formula	space group	case	theory	remark	formation energy [eV]
Ge₂HfO₈Zr	Pm	Hᵢ⁰, supercell size: 24 atoms, reference: pure elements	rev-vdW-DF2	doubtful: it includes the strain energy of another functional's geometry	1.19
Ca₂O₆PbZr	R3	Pbᵢ⁰, supercell size: 40 atoms, reference: pure elements	PET-OMAD-S (machine-learned potential)	-	3.65
Ta2NbIr	P42/mmc	neutral Ta vacancy, 32-atom cell, from the pure elements	r2SCAN meta-GGA	-	3.48
Cu₄GeP₃Sr₂	P4̄m2	V(Cu)⁰ (site 2 of 3), supercell size: 40 atoms, reference: pure elements	MS-B86bl	doubtful: it includes the strain energy of another functional's geometry	0.73
I₄Sr	P1̄	Iᵢ⁰, I-rich limit, 30-atom supercell	mBEEF	doubtful: it includes the strain energy of another functional's geometry	1.11
Al₃GeIrSnY₃	P3	V(Y)⁰, supercell size: 27 atoms, reference: pure elements	DFT-LDA	doubtful: it includes the strain energy of another functional's geometry	3.52
Al₂InY₅	Fmmm	V(In)⁰, supercell size: 32 atoms, reference: pure elements	PET-OMat-S (machine-learned potential)	-	2.52
MgPb₃Sn₂Te₆	P1̄	V(Pb)⁰ (site 2 of 2), supercell size: 36 atoms, reference: pure elements	HSE06 hybrid DFT	doubtful: it includes the strain energy of another functional's geometry	1.61
Ga6PAs2Sb3	P1	neutral Ga vacancy (site 6 of 6), 24-atom cell, from the pure elements	revTPSS	doubtful: it includes the strain energy of another functional's geometry	2.14
RbKPb2As2	P3m1	neutral K vacancy, 24-atom cell, from the pure elements	PET-OMat-S (machine-learned potential)	-	1.43
MgSe₇Zn₆	R3m	V(Se)⁰ (site 2 of 7), supercell size: 42 atoms, reference: pure elements	r2SCAN+rVV10	-	3.90
Cd₃SSe₄Zn₂	Cm	V(Cd)⁰ (next to 3 S and 1 Se), supercell size: 30 atoms, reference: pure elements	r2SCAN+D3(BJ)-ATM	doubtful: it includes the strain energy of another functional's geometry	4.23
VAl2Cl8	C2/c	neutral Al vacancy, 44-atom cell, from the pure elements	BEEF-vdW	doubtful: it includes the strain energy of another functional's geometry	3.61
Ge₄HfNi₂Ti	P4mm	Hf(Ni)⁰, supercell size: 32 atoms, reference: pure elements	MACE-MPA-0 (machine-learned potential)	-	1.14
Hf2Zr3C2N3	Cm	neutral C vacancy (next to 6 Zr), 30-atom cell, from the pure elements	PET-OMat-S (machine-learned potential)	-	1.59
ordered Sn₀.₃₇₅Si₀.₆₂₅	P4̄m2	V(Si)⁰ (next to 4 Si), Sn-rich limit, 32-atom supercell	HSE06 hybrid DFT	doubtful: it includes the strain energy of another functional's geometry	3.99